## metathesis reaction SiH(CH$_{3}$)$_{3}$ + SiH$_{2}$Cl$_{2}$ → SiHCl(CH$_{3}$)$_{2}$ + SiH$_{2}$ClCH$_{3}$ in the gas phase
ωB97X-D3(BJ) results
d(Si-C) for the reacting bond of reactant 1: 1.87 Å
Mayer bond order of the reacting Si-C bond in the first reactant: 1.11
Si Hirshfeld charge (first reactant): 0.36 e
d(Si–Cl) of the reacting bond in the second reactant: 2.04 Å
Si–Cl Mayer bond order in the second reactant (reacting bond): 1.18
q$_{Hirshfeld}$(Si) in reactant 2: 0.35 e

## intermediate in the aqueous cleavage of the Si-C bond of Si(OH)3-CH2SiH3 (a cluster model of SiC or SiCO) by HF, 2 further explicit waters, etchant at 1 mol/L, dissociative path; at this point: with the bond broken and nothing in its place
B3LYP-D4/C-PCM results
internuclear distance of the scissile Si–C bond to the leaving group: 3.771 Å

## second transition state in the aqueous cleavage of the Si-C bond of SiF-CH2 at a corner of the cage Si4(CH2)6, whose other corners bear H (a cluster model of SiC) by HF2⁻, 3 further explicit waters, etchant at 1 mol/L, associative path; at this point: Si-C breaks and H transfer
B3LYP-D4/C-PCM results
internuclear distance of the scissile Si–C bond to the leaving group: 2.441 Å
imaginary frequency magnitude: 623 cm⁻¹

## gaseous SiMe3(O2CH), name: (formato)trimethylsilane
ωB97X-D3(BJ) results
Si(center)–C(ligand) distance: 1.859 Å
distance from the Si centre to the nearest ligand O atom: 1.716 Å
longest center-to-ligand Si–O distance: 2.974 Å
smallest angle between two Si–C bonds at the same Si atom: 111 degrees
maximum C–Si–C valence angle: 112 degrees
minimum C-Si-O angle: 83 degrees

## the intermediate in the aqueous oxidation of the Si-C bond of SiF3-CH3 (a cluster model of a low-k organosilicate) by H2O2 with F⁻, 3 further explicit waters, etchant at 1 mol/L, its parts already together, multistep oxidation; at this point: adduct
B3LYP-D4/C-PCM results
internuclear distance of the scissile Si–C bond to the leaving group: 1.863 Å
Si–O distance to the incoming group: 1.715 Å
∠(new bond, bond to LG): 122 degrees

## reactant complex of the gas-phase reaction Al(CH3CH(CH3)O)(CH3)2 + Si(OCH3)(OSiH3)3 → Al(CH3CH(CH3)O)(CH3O)(CH3) + Si(CH3)(OSiH3)3, singlet; second reactant: a molecular model of a methoxy group; surface modeled: silica
ωB97X-D3(BJ) results
d(Si–C) for the bond formed by the reaction: 4.01 Å
Mayer bond order for the silicon–carbon bond established in the course of the reaction: 0.00

## product adduct in the gas-phase ligand-exchange reaction of Ga(C$_{2}$H$_{5}$)$_{3}$ with Si$_{2}$H$_{6}$ to give GaH(C$_{2}$H$_{5}$)$_{2}$ and CH$_{3}$CH$_{2}$SiH$_{2}$SiH$_{3}$, spin multiplicity 1
ωB97X-D3(BJ) results
d(Si–C) for the bond formed by the reaction: 1.87 Å
Mayer bond order for the silicon–carbon bond established in the course of the reaction: 1.10

## gaseous SiPh⁺, singlet, cation of: phenylsilicon
ωB97X-D3(BJ) results
Si(center)–C(ligand) distance: 1.764 Å

## intermediate in the aqueous cleavage of the Si-C bond of Si(OH)F2-CH3 (a cluster model of a low-k organosilicate) by F⁻, 3 further explicit waters, etchant at 1 mol/L, associative path; at this point: adduct
B3LYP-D4/C-PCM results
internuclear distance of the scissile Si–C bond to the leaving group: 1.865 Å

## second transition state in the aqueous cleavage of the Si-C bond of Si(OH)F2-CH3 (a cluster model of a low-k organosilicate) by F⁻, 3 further explicit waters, etchant at 1 mol/L, associative path; at this point: Si-O forms, Si-C breaks and H transfer
B3LYP-D4/C-PCM results
internuclear distance of the scissile Si–C bond to the leaving group: 2.202 Å
imaginary frequency magnitude: 1489 cm⁻¹
d(Si–O) of the forming bond: 1.861 Å
∠(forming bond, bond to LG): 78 degrees

## second transition state in the aqueous cleavage of the Si-C bond of Si(OH)3-CH2OH (a cluster model of a low-k film, as made or after a plasma) by OH⁻, 3 further explicit waters, etchant at 1 mol/L, associative path; at this point: Si-C breaks and H transfer
B3LYP-D4/C-PCM results
internuclear distance of the scissile Si–C bond to the leaving group: 2.738 Å
imaginary frequency magnitude: 345 cm⁻¹

## transition state of the gas-phase reaction RuCp2 + Si(NH2)4 → Ru(NH2)Cp + Si(NH2)3(cyclo[CHCHCHCHCH]), singlet path, step 1 of 2; second reactant: a molecular model of an amino group; surface modeled: silicon nitride
ωB97X-D3(BJ) results
remark: another of the model's groups binds in the highest saddle, which may lie too low
d(Si–C) for the bond formed by the reaction: 2.08 Å
Mayer bond order for the silicon–carbon bond established in the course of the reaction: 0.68